Calculated properties

Within HSE06 ΔSCF on r2SCAN+rVV10 geometries, a surface O atom (bonded to 2 Zn, and to Si of the adsorbate; 0.2 Å above the adsorbate-free surface's top heavy atom) beside reacted SiH2I2 (split into H2ISi (on O and Zn) and I (on Zn)) on bare wurtzite ZnO(10-10) (coverage 0.75 per nm²) (remark: its lab check passed, but had no case like this; other products may be lower) is found to have a core-level O 1s binding energy (from the vacuum level of the adsorbate-free surface, calibrated to one measured line) of 536.50 eV and a core-level O 1s binding-energy shift (relative to the substrate's own line) of 1.13 eV.
Within r2SCAN ΔSCF on r2SCAN+rVV10 geometries, an O atom (in OH; bonded to H, and to 3 W of the surface) of the adsorbed product of the step H2O → OH* + H* (H2O dissociates at a bond to H) on bare W(110) surface (at a coverage of 0.88/nm²) (remark: its lab check passed, but had no case like this; the product may have lower forms) is found to have a core-level O 1s binding energy (from the Fermi level, calibrated to one measured line) of 532.68 eV.
Within PBEsol ΔSCF on r2SCAN+rVV10 geometries, a surface O atom (bonded to Ga, and to Hf of the adsorbate; 1.1 Å above the adsorbate-free surface's top heavy atom) beside reacted HfCl4 (split into Cl3Hf (on Ga and O) and Cl (on Ga)) on pristine β-Ga2O3(010) (at a coverage of 0.73/nm²) (remark: its lab check passed, but had no case like this; the surface is metastable, as it has a lower form; other products may be lower) is found to have a core-level O 1s binding energy (from the vacuum level of the adsorbate-free surface, calibrated to one measured line) of 535.75 eV and a core-level O 1s binding-energy shift (relative to the substrate's own line) of -0.67 eV.
A surface O atom (bonded to 3 In, and to Si of the adsorbate; 0.3 Å below the adsorbate-free surface's top heavy atom) beside the adsorbed product of the step O-H* + Si2Cl6 → O-Si(SiCl3)Cl2* + HCl (SiCl3 = trichlorosilyl) on hydroxylated bixbyite In2O3(111), with 3.4 bridging OH per nm² (coverage 0.56 per nm²) was studied in HSE06 ΔSCF on r2SCAN+rVV10 geometries (remark: its lab check passed, but had no case like this; the product may have lower forms), where its core-level O 1s binding energy (from the vacuum level of the adsorbate-free surface, calibrated to one measured line) equals 535.16 eV and its core-level O 1s binding-energy shift (relative to the substrate's own line) equals 1.34 eV.
Within r2SCAN ΔSCF on r2SCAN+rVV10 geometries, an O atom (bonded to N) of intact adsorbed N2O on bare, unpassivated (101) surface of the anatase polymorph of TiO2 (at a coverage of 0.86/nm²) (remark: less sure, as electrons probably drifted into a level that the hole pulls down) is found to have a core-level O 1s binding energy (from the vacuum level of the adsorbate-free surface, calibrated to one measured line) of 540.81 eV, a core-level O 1s binding-energy shift (relative to the substrate's own line) of 5.22 eV and a final-state (screening) part of the O 1s shift (relative to the substrate's own line) of 2.28 eV.
Within PBEsol ΔSCF on r2SCAN+rVV10 geometries, a surface O atom (bonded to H and 3 Y; 0.6 Å below the adsorbate-free surface's top heavy atom) beside reacted hexafluoroacetylacetone (enol) (split into C5HF6O2 (on Y) and H (on O)) on hydroxylated bixbyite Y2O3(111) surface with 3.1 bridging OH groups per nm² (at a coverage of 0.52/nm²) (remark: its lab check passed, but had no case like this; other products may be lower) is found to have a core-level O 1s binding energy (from the vacuum level of the adsorbate-free surface, calibrated to one measured line) of 535.64 eV and a core-level O 1s binding-energy shift (relative to the substrate's own line) of 2.49 eV.
Within PBEsol ΔSCF on r2SCAN+rVV10 geometries, an O atom (in CO; bonded to C) of the adsorbed product of the step Ni(CO)4 → Ni(CO)3* + CO* on bare Pt(111) surface (at a coverage of 0.94/nm²) (remark: its lab check passed, but had no case like this; the program warned about the relaxation's electronic state; the product may have lower forms) is found to have a core-level O 1s binding energy (from the Fermi level, calibrated to one measured line) of 530.48 eV.
Within PBEsol ΔSCF on r2SCAN+rVV10 geometries, a surface O atom (bonded to H and 2 Zr, and to Ta of the adsorbate; 0.1 Å above the adsorbate-free surface's top heavy atom) beside the adsorbed product of the step O-H* + Ta(NtBu)(NEt2)3 → O-Ta(NtBu)(NEt2)2* + HNEt2 on ZrO2(001) (monoclinic, hydroxylated, bridging OH at 7.5 nm⁻²) (at a coverage of 0.93/nm²) (remark: its lab check passed, but had no case like this; the product may have lower forms) is found to have a core-level O 1s binding energy (from the vacuum level of the adsorbate-free surface, calibrated to one measured line) of 536.99 eV and a core-level O 1s binding-energy shift (relative to the substrate's own line) of 1.85 eV.